crystal & symmetry & case & method & remark & result \\
\hline
monoclinic HfO$_{2}$ & - & O-site P, on the O site with 3 Hf neighbours at a mean 2.08 Å, net spin 0 μB at charge +7 and 1 μB at charge +6 & HISS & it has rearranged away from the named sites; one charge is never the lowest (negative U); an unsure charge correction; the host also self-traps holes; such barriers missed their lab check, and real ones can be far lower & classical barrier for hole capture at charge state +6 (configuration-coordinate diagram) 0.11 eV; Marcus barrier for hole capture in charge state +6 0.23 eV \\
beta-Si$_{3}$N$_{4}$ & - & Si-site Hg, net spin 1 μB at charge -1 and 0 μB at charge -2 & r2SCAN & from an extrapolated curve; such barriers missed their lab check, and real ones can be far lower & classical barrier for hole capture at charge state -2 (configuration-coordinate diagram) 0.31 eV \\
α-quartz SiO$_{2}$ & P3$_{2}$21, no. 154 & Si-site Zr, net spin 0 μB at charge 0 and 1 μB at charge -1 & HSE06 & the same atoms are lower as another defect; such barriers missed their lab check, and real ones can be far lower & classical e⁻ capture barrier (CCD curve crossing, q$_{initial}$ = 0) 0.28 eV \\
wurtzite GaN & P63mc & Rh on Ga's site, net spin 0 μB at charge +2 and 1 μB at charge +1 & HISS & from an extrapolated curve; such barriers missed their lab check, and real ones can be far lower & classical e⁻ capture barrier (CCD curve crossing, q$_{initial}$ = +2) 1.98 eV \\
diamond cubic Si & Fd-3m & Co on Si's site, net spin 1 μB at charge 0 and 2 μB at charge -1 & DD-r2SCAN & may be a broken-symmetry spin state; from an extrapolated curve; such barriers missed their lab check, and real ones can be far lower & classical e⁻ capture barrier (CCD curve crossing, q$_{initial}$ = 0) 0.45 eV; classical barrier for hole capture at charge state -1 (configuration-coordinate diagram) 0.51 eV \\
4H-SiC & - & Ir interstitial defect, net spin 0 μB at charge +1 and 1 μB at charge 0 & r2SCAN & such barriers missed their lab check, and real ones can be far lower & classical e⁻ capture barrier (CCD curve crossing, q$_{initial}$ = +1) 0.88 eV; Marcus activation energy for electron capture by the defect in charge state +1 0.16 eV; Marcus barrier for hole capture in charge state 0 0.23 eV \\
Ga1 In1 O4 Zn1 & P2/m, no. 10 & vacant O site, with its cations ordered, on the O site with 3 In + 1 Zn neighbours at a mean 2.12 Å, net spin 0 μB at charge +2 and 1 μB at charge +1, in a metastable form at charge +2 & r2SCAN & one charge is never the lowest (negative U); such barriers missed their lab check, and real ones can be far lower & classical barrier for hole capture at charge state +1 (configuration-coordinate diagram) 0.20 eV \\